DFT-PBEsol predicts that a Fe-for-Pd substitution (site 4 of 4) in Zr2Pd9Zn (space group P4/mmm, tetragonal) (sublattice concentration 1/36) has a substitutional energy of 0.9 eV.